{"formula": "orthorhombic Ru2Ni13Y3", "sg": "Cmmm, #65", "xc": "r²SCAN", "mean atomic volume [Å³ per atom]": 13.8}
{"formula": "monoclinic Sc5SbSe5", "sg": "C2/m, #12", "xc": "r²SCAN", "degree of elongation of the equilibrium particle shape": 1.03, "equilibrium crystal shape (ECS) flatness": 1.2, "area fraction of the dominant facet family in the Wulff shape [%]": 38, "mean specific surface energy of the Wulff polyhedron [J/m2]": 0.47, "ΔEf (5 nm particle) [eV per atom]": -1.662, "sphericity (Wulff construction)": 0.81}
{"formula": "monoclinic V7Li2Si4S16", "sg": "Pm, #6", "xc": "r²SCAN+rVV10", "ΔEf [eV per atom]": -1.12}
{"formula": "cubic Os4Ti3Ge", "sg": "Im-3m, #229", "xc": "PBEsol", "shear modulus G [GPa]": 138, "modulus of elasticity [GPa]": 353}